crystal; space group; case; method; remark; result
F⁻-assisted aqueous reaction Si(NH₂)₃-NHSiH₃ + H2O (Si–N cleavage, silicon nitride cluster model); -; 3 further explicit waters, etchant at 1 mol/L, associative path; ωB97M-V/SMD//B3LYP-D4; "this method missed its lab check; ωB97M-V's Si-N barriers are far below those from measured etch rates"; "Gibbs free energy barrier at 25 °C (largest rise from the reactants or any preceding minimum) 89.0 kJ mol⁻¹; decadic logarithm of the Eyring–Polanyi rate per bond in s⁻¹ at 25 °C with etchant at 1 mol dm⁻³ -2.8; log10 of the bimolecular Eyring rate constant per bond (L mol⁻¹ s⁻¹, 25 °C, dilute limit) -2.8"
bare β-Si3N4(0001); -; Br atom (bonded to Si of the surface) of reacted HBr (split into Br (on Si) and H (on N)), coverage 0.67 per nm²; HSE06 ΔSCF on r²SCAN+rVV10 geometries; "not checked against measurements; the surface is metastable, as it has a lower form; other products may be lower"; Br 3d5/2 core-electron binding energy shift (ΔCEBE) relative to Br bound to H in an isolated HBr molecule -2.37 eV
reaction Co(CO)₂(NO)(PH₃)(g) + e⁻ → Co(CO)(NO)(PH₃)⁺(g) + CO(g) + 2e⁻; -; -; ωB97M-V//ωB97X-D3(BJ); "not checked against measurements; far from the other functionals; spin-contaminated"; thermodynamic threshold (T = 0 K) 7.92 eV
gas-phase reaction PH2(tBu) + H2O → PH(tBu)(OH) + H2; -; -; ωB97M-V//PBE0-D3(BJ); "not checked against measurements; the barrier from the reactants' complex may be much higher"; "enthalpy of activation at 298 K (one step, relative to separated reactants) 253.6 kJ mol⁻¹; activation Gibbs energy ΔG‡ at 298 K and 1 bar for a single step, with separated reactants as the zero of energy 299 kJ mol⁻¹; activation Gibbs energy ΔG‡ at 500 K and 1 bar for a single step, with separated reactants as the zero of energy 330 kJ mol⁻¹; activation Gibbs energy ΔG‡ at 700 K and 1 bar for a single step, with separated reactants as the zero of energy 361 kJ mol⁻¹"
the reaction HCl* → Cl* + H* on Sc/Si-terminated ScSi(010) (axes c < a < b); -; -; optB88-vdW//rev-vdW-DF2; "the same calculation in rev-vdW-DF2 missed its lab check; probably too high; no saddle, as the path falls straight to the products; a reactant or product has no intact minimum"; top of the proposed energy profile, with the gas-phase reactant as the zero of energy -0.57 eV
bixbyite In2O3; Ia-3; Zn on In's site, charge 0, spin 1/2, on the In site with 6 O at a mean 2.19 Å, about C2 symmetry, nucleus: Zn with 6 O at 2.10 to 2.20 Å, part of the defect, 2.1 Å from the atom with the most spin; DD-PBE0 on HSE06 geometries; "a lower, rearranged state exists; the isotropic part lacks core polarization"; "isotropic part of the zinc-67 hyperfine coupling -44.0 MHz; ⁶⁷Zn anisotropic hyperfine constant b (A∥ = a + 2b) -2.92 MHz"
migration of the H atom deeper into C54-type TiSi₂ at its Si-terminated (111) surface; -; axes a < b < c, the most weakly bound atom of an adsorbed layer of 10.3 H atoms/nm² (7 per cell), with the others left on the surface, from its most stable site up to 2.15 Å deep to that 2.15 to 4.3 Å deep; rev-vdW-DF2; "not checked against measurements; the clean surface is partly reconstructed; the shallow and deep sites lie at nearly one depth; the layer reconstructs the surface, and other reconstructions may be lower"; "zero-point-exclusive overall barrier height 0.05 eV; zero-point vibrational energy (ZPVE) correction to the barrier height -0.02 eV; ν0(300 °C) 8.9e+12 s⁻¹"
reaction Rh(acac)(cod)(g) + 11/2 N2H4(g) → Rh(s) + 11 HCN(g) + 2 CO(g) + 15 H2(g); -; acac: acetylacetonate, cod: 1,5-cyclooctadiene; ωB97M(2) with measured sublimation enthalpies; the same calculation in ωB97M-V missed its lab check; ΔH_rxn(298 K) 10.84 eV
the gas-phase reaction AsH2(iBu) → AsH3 + Me2C=CH2; -; -; transition-state theory on PBE0-D3(BJ); not checked against measurements; "log10 k∞ (s⁻¹) at 200 °C -14.3; log10 k∞ (s⁻¹) at 300 °C -9.5; log10 k∞ (s⁻¹) at 400 °C -6.0"
diamond cubic Si; Fd-3m; interstitial Os, charge +1, spin 1/2, about D2d symmetry, nucleus: Si with 4 Si at 2.35 Å, 5.95 Å from the atom with the most spin, mean of 4 alike; HSE06; "sensitive to the k-mesh; the isotropic part lacks core polarization"; "weakest principal silicon-29 hyperfine coupling -6.11 MHz; intermediate-magnitude principal value of the ²⁹Si hyperfine tensor -6.32 MHz; largest-magnitude principal value of the ²⁹Si hyperfine tensor -8.71 MHz"
2H-phase WS₂ (P63/mmc) with 2.08% Br-for-S substitution (dopant concentration 7.7×10²⁰ cm⁻³); -; bulk layered crystal, periodic array of neutral dopants, at the undoped r2SCAN+rVV10 lattice, no spin-orbit coupling; r²SCAN on r²SCAN+rVV10 geometries; "not checked against measurements; its carriers are neither clearly free nor bound"; "zone-folding-corrected conduction-band group velocity relative to the undoped band's, at the Fermi level that one electron per dopant would give 0.98; unfolded conduction band (CB) weight at the Fermi level for an electron density equal to the dopant density 86 %; Br-derived fraction of the conduction band (CB) at the nominal Fermi level for one electron per impurity 1.5 %; projection of the pristine host conduction band onto the atom the dopant replaces, at the Fermi energy assuming one electron per dopant 0.5 %"
dissociative ionization of gas-phase (CF₃)₂C=CH₂ by electron impact to give H⁺ + (CF₃)₂CCH + 2e⁻; -; parent molecule: hexafluoroisobutene; ωB97M-V//ωB97X-D3(BJ); -; thermodynamic threshold (T = 0 K) 18.33 eV
wurtzite AlN with B on 8.33% of the cation sites, with the dopants filling whole columns along c; -; stress-free, Al44B4N48 cell; GGA-PBEsol; -; c-axis longitudinal acoustic velocity with piezoelectric stiffening 10.92 km s⁻¹
bare W(110); -; "tetrakis(dimethylamido)hafnium adsorbed on a full inhibitor layer of C6H6 (bound by C6H6 → C6H5* + ½ H2; 2.7 per nm²), 1.48 nm² cell"; transition-state theory on optB88-vdW//r²SCAN+rVV10; "not checked against measurements; with estimated vibrations"; "kB T² d ln k_des/dT for molecular desorption at 250 °C 0.97 eV; log10 of the molecular desorption rate constant in s⁻¹ at 150 °C 7.5; log10 of the molecular desorption rate constant in s⁻¹ at 250 °C 9.8; log10 of the molecular desorption rate constant in s⁻¹ at 350 °C 11.2"
indium zinc oxide (amorphous, 1 In per 3 Zn); -; "O atom (bonded to 1 In and 3 Zn; 2.63 Å from the defect) at an O vacancy (charge 0; the missing O was bonded to 1 In and 3 Zn; nearest metals Zn at 1.7 Å, Zn at 1.9 Å, In at 2.2 Å, Zn at 2.4 Å and Zn at 3.1 Å)"; HSE06 on r²SCAN geometries; "such values missed their lab check; a learned potential made the glass; it may ionize in a larger cell"; ¹⁷O quadrupolar coupling constant C_Q 4.92 MHz
one Ag atom on free-standing graphene with a six-atom hole (one ring) whose 6 rim atoms each carry one H; -; where it lands, in a periodic sheet of 72 atoms; r²SCAN+rVV10; -; Φ (atom side) 4.16 eV